{"formula": "amorphous-phase InGaZnO₄", "case": "O atom (bonded to 2 Ga and 1 Zn; 2.73 Å from the defect) at an O vacancy holding one H (charge -1; as H on metal; the missing O was bonded to 1 In, 1 Ga and 1 Zn; nearest metals In at 1.5 Å, Ga at 1.6 Å, Ga at 2.6 Å, Ga at 3.5 Å and Ga at 3.6 Å)", "xc": "LAK on r²SCAN geometries", "remark": "such values missed their lab check; a learned potential made the glass; the structure isn't a minimum in HSE06; metals trap two of the electrons, and in HSE06 such forms are almost never as stable as charge +1", "¹⁷O C_Q [MHz]": 3.80}